DFT results

With DFT-r2SCAN, we obtain for Pd at the Cu Σ11 (332) symmetric tilt GB with [1-10] tilt axis (fcc) (one solute atom per 1.20 nm²) (remark: not checked against measurements) a ΔE_seg,FS from substitutional bulk Cu, solute in as-cleaved position, negative if bound of -0.13 eV.